C2H5 adsorbed on Ir(111) precovered with 4.8 I per nm², 1.03 nm² cell; RPBE//rev-vdW-DF2 (remark: the same calculation in rev-vdW-DF2 missed its lab check on clean surfaces); formation energy (against CH4(g) and H2(g)): 2.30 eV; change in adsorption energy from the clean surface (positive if weaker): 0.72 eV